At the DFT (r2SCAN) level, the cubic quadruple perovskite BiMn₇O₁₂ (110) surface (top layer 2 O, then O, BiMn₃, O, 2 O, 2 O and Mn₄O) shows a work function of 4.9 eV.